Simulation summary

compound; case; functional; remark; result
amorphous HfO2 with 6.7×10¹⁴ OH/cm²; "HfCl4 adsorbed on a full inhibitor layer of CF3C2H4SH (bound by CF3C2H4SH + OH* → C3H4SF3* + H2O; 3.3 per nm²), less one molecule per cell,, surface cell area 1.19 nm²"; rev-vdW-DF2//r²SCAN+rVV10; "not checked against measurements; one patch of a glass that a learned potential made"; molecular adsorption energy (negative if bound) -1.28 eV
amorphous MoO3 slab with a surface OH density of 4.1 per nm², modeling the native oxide on molybdenum; reaction RuCp2 → Ru(C5H5)* + C5H5* (RuCp2 = bis(cyclopentadienyl)ruthenium), surface cell area 1.46 nm²; HSE06-D3(BJ)//r²SCAN+rVV10; "r2SCAN+rVV10 missed its lab check on barriers; a higher saddle may lie on the way; a lower path may exist; its electronic state is in doubt; one patch of a glass that a learned potential made; the path was followed in a higher electronic state; the saddle covers only part of the step"; TS energy relative to separated reactants 2.20 eV
bare Cu(111); "reaction Ru(dmpd)2 → Ru(dmpd)* + dmpd* (Ru(dmpd)2 = bis(2,4-dimethylpentadienyl)ruthenium) at a full inhibitor layer of butanethiol (bound by BuSH → C4H9S* + ½ H2; 6.1 per nm²), less one molecule per cell,, 1.48 nm² cell, gas at 10 Pa"; transition-state theory on rev-vdW-DF2//r²SCAN+rVV10; "not checked against measurements; a surface atom is drawn up, over an unknown barrier; from a constrained structure, not a true saddle; its electronic state is in doubt; with estimated vibrations"; log k (base 10, k in s⁻¹) for the surface reaction from the adsorbed state at 250 °C -33.1
bare W(110); "reaction Hf(MeCp)2Me2 → Hf(MeCp)Me2* + MeCp* (Hf(MeCp)2Me2 = dimethylbis(methylcyclopentadienyl)hafnium) at a full inhibitor layer of acetic acid (bound by AcOH → C2H3O2* + ½ H2; 7.4 per nm²), less one molecule per cell,, 1.48 nm² cell"; rev-vdW-DF2//r²SCAN+rVV10; "not checked against measurements; a surface atom is drawn up, over an unknown barrier; from a constrained structure, not a true saddle; the inhibitors move aside, over an unknown barrier"; TS energy relative to separated reactants 6.49 eV
AlN(0001), with NH2 on three in four of the top Al atoms and NH3 on the rest, carrying the product of N-H* + Ru(acac)2(CO)2 → N-Ru(acac)(CO)2* + Hacac; reaction Ru(acac)(CO)2* + H2 → RuH(CO)2* + Hacac, A = 1.00 nm², P = 10 Pa; transition-state theory on optB88-vdW//r²SCAN+rVV10; "not checked against measurements; the polar slab has an unscreened field; the precursor's own reaction is doubtful"; "Arrhenius-form activation energy for release of the gaseous product from the surface at 250 °C 0.87 eV; decadic logarithm of the rate constant for release of the gaseous product from the surface in s⁻¹ at 250 °C 8.4"
clean TiN (100) facet; "MoCl5 adsorbed on a full inhibitor layer of methanesulfonic acid (bound by MeSO3H → CH3SO3* + ½ H2; 5.6 per nm²), less one molecule per cell,, surface cell area 1.78 nm²"; rev-vdW-DF2//r²SCAN+rVV10; "not checked against measurements; the adsorbed precursor is ionized, so this holds only at about one per cell"; molecular adsorption energy (negative if bound) -1.10 eV
Co (0001), bare; "reaction Ru(tmm)(CO)3 → Ru(tmm)(CO)2* + CO* (Ru(tmm)(CO)3 = tricarbonyl(trimethylenemethane)ruthenium) at a full inhibitor layer of trimethoxy(propyl)silane (bound by Si(nPr)(OMe)3 → SiC6H15O3* + ½ H2; 1.4 per nm²), A = 1.47 nm², P = 10 Pa"; transition-state theory on rev-vdW-DF2//r²SCAN+rVV10; "not checked against measurements; from a constrained structure, not a true saddle; the inhibitors move aside, over an unknown barrier; the product can fall back, so it assumes a further step that takes 1 s; with estimated vibrations"; log10 of the net rate per site in s⁻¹ at 350 °C, for this reaction in the absence of competing ones 3.0
methylated amorphous SiO2 (a model of SiOCH), with 2.8 Si-CH3 and 1.4 OH per nm², carrying the product of O-H* + Mo(C6H6)2 → O-Mo(C6H6)(C6H6·H)*; reaction Mo(C6H6)(C6H6·H)* + H2 → MoH(C6H6)* + C6H6·H2, 1.45 nm² cell; optB88-vdW//r²SCAN+rVV10; "not checked against measurements; a lower path may exist; one patch of a glass that a learned potential made; the slab may have a lower form"; "transition-state energy relative to the adsorbed state 0.97 eV; TS energy relative to separated reactants 0.88 eV"
Ru(0001) with a (2×2) overlayer of 0.25 ML O in hcp hollow sites; "tricarbonyl(trimethylenemethane)ruthenium adsorbed on a full inhibitor layer of (dimethylamino)trimethylsilane (bound by SiMe3(NMe2) → SiC3H9* + C2H6N*; 1.1 per nm²), less one molecule per cell,, A = 1.76 nm², P = 10 Pa"; transition-state theory on r²SCAN+rVV10; "not checked against measurements; with estimated vibrations"; log10 of the equilibrium site occupancy (fraction of sites) by the intact molecule at 250 °C, neglecting reactions 0.0
amorphous Si3N4 with 4.3 NH2 and 4.3 NH per nm², carrying the product of N-H* + Ru(dmpd)2 → N-Ru(dmpd)* + Hdmpd; H2 adsorbed, surface cell area 1.16 nm²; r²SCAN+rVV10; "one patch of a glass that a learned potential made; the precursor's own reaction is doubtful; the slab has a lower form"; "change in the cell's dipole moment on adsorption (positive if its positive end points outward) 0.12 e Å; ZPE correction to the adsorption energy 0.17 eV; entropy of adsorption in the harmonic approximation at 250 °C and 1 bar -127 J/(mol K)"
Mo (110), bare; "reaction [C8H18O3P]* + Mo(CO)6 → [C8H18O3P]Mo(CO)5* + CO at a full inhibitor layer of octylphosphonic acid (bound by OctPO3H2 → PC8H18O3* + ½ H2; 5.9 per nm²), A = 1.54 nm², P = 10 Pa"; transition-state theory on rev-vdW-DF2//r²SCAN+rVV10; "not checked against measurements; from a constrained structure, not a true saddle; with estimated vibrations"; "Arrhenius activation energy of the reaction from the adsorbed state at 250 °C 12.03 eV; log k (base 10, k in s⁻¹) for the surface reaction from the adsorbed state at 250 °C -106.9; log10 of the reaction probability at 250 °C -121.5"
Si(100)-(2×1), with one H on each dimer atom, carrying the product of Ru(PhEt)(Et-chd) → Ru(PhEt)* + Et-chd; reaction RuH(PhEt)* + H2 → RuH2(PhEt·H)*, A = 1.18 nm², P = 10 Pa; transition-state theory on ωB97M-V//r²SCAN+rVV10; "not checked against measurements; a lower path may exist; the path runs on past a lower product; the precursor's own reaction is doubtful; the product can fall back, so it assumes a further step that takes 1 s; with estimated vibrations"; "log10 of the net rate per site in s⁻¹ at 150 °C, for this reaction in the absence of competing ones -22.9; log10 of the net rate per site in s⁻¹ at 250 °C, for this reaction in the absence of competing ones -20.3; log10 of the net rate per site in s⁻¹ at 350 °C, for this reaction in the absence of competing ones -18.6; log10 of the net rate per site in s⁻¹ at 450 °C, for this reaction in the absence of competing ones -17.3"
disordered RuO2 layer on Ru(0001), with 3.8 OH per nm² (a model of ruthenium's native oxide); "HfCl4 adsorbed on a full inhibitor layer of pyridine (bound by pyridine → pyridine*; 1.9 per nm²), 1.57 nm² cell, gas at 10 Pa"; transition-state theory on rev-vdW-DF2//r²SCAN+rVV10; "not checked against measurements; its electronic state is in doubt; one patch of a glass that a learned potential made; the reference layer relaxed to a lower form; with estimated vibrations"; log10 of the equilibrium site occupancy (fraction of sites) by the intact molecule at 250 °C, neglecting reactions 0.0